First-principles data

crystal, symmetry, functional, quadrupole coupling size (Sb) [MHz], highest NQR line (Sb) [MHz]
BaLa2Sb2 (barium lanthanum antimonide), "P4/mbm, tetragonal", r²SCAN+rVV10, 58.4, 17.2